{"compound": "rhombohedral LaAlO3", "space_group": "R-3c", "system": "+3.6% shear strain between [1-100] and [11-20]", "method": "HSE06 hybrid DFT", "average nearest-neighbor distance [angstrom]": 2.012, "shortest La nearest-neighbour distance [angstrom]": 2.476, "longest La–neighbour distance in the first coordination sphere [angstrom]": 2.966}
{"compound": "C5H4N2O3Te2", "space_group": "P-1", "method": "r2SCAN+D3(BJ)", "calculated bandgap energy [eV]": 2.08}
{"compound": "In3BiTe2", "space_group": "I4/mmm", "method": "DFT (PBEsol)", "D(E) averaged from about 0.2 eV below to about 0.2 eV above E_F [states/eV per atom]": 0.379}
{"compound": "Cu2AlGaSSe3", "space_group": "P1", "method": "PET-MAD-S 1.6 (machine-learned potential)", "V/N [Å^3/atom]": 20.9}